Calculated properties

At the r2SCAN+D3(BJ) level, C10H4As2S2 (P21/c) shows an atomic volume of 15.0 Å³/atom. At the Stillinger-Weber (force field) level, rhombohedral ordered HgS0.5Te0.5 (#160) shows an atomic volume of 29.0 Å³/atom. According to LDA, trigonal ordered Zr0.5Ti2.5C2 (#156) has an atomic volume of 12.3 Å³/atom. According to PET-OMat-S (machine-learned potential), orthorhombic Al2B2Fe2Pd (#65) (under biaxial strain of -0.8% in the (001) plane) has an atomic volume of 10.5 Å³/atom.